First-principles data

r2SCAN+U run on Sc2Mo3O12 (space group Pbcn) finished: bulk modulus = 33 GPa
DFT-r2SCAN run on Sr8Sn7AsO24(011) (space group #1) finished: surface energy = 1.26 J/m2